{"formula": "orthorhombic magnesium cadmium mercury telluride MgCdHg3Te5(010) surface", "sg": "Imm2", "case": "9.2 Å thick film", "xc": "GGA-PBEsol", "electron affinity [eV]": 4.19}
{"formula": "tetragonal Sc4Pd5Ag intermetallic", "sg": "P4/mmm", "case": "(110)-oriented surface, 7.0 Å thick film", "xc": "GGA-PBEsol", "calculated band gap Eg [eV]": 0.00}
{"formula": "tetragonal hafnium zirconium titanium nitride HfZr2TiN4", "sg": "P4mm", "xc": "HSE", "calculated band gap Eg [eV]": 0.00}
{"formula": "triclinic NbSn2PtTe2Se6", "sg": "P-1", "xc": "r2SCAN+D3(BJ)", "crystallographic density Dx [g/cm³]": 6.586, "⟨dNN⟩ [Å]": 2.611, "unit cell dimension a [Å]": 6.197, "b [Å]": 6.715, "c-axis length [Å]": 7.605, "average nearest-neighbor distance around Te (CN = 3) [Å]": 2.813}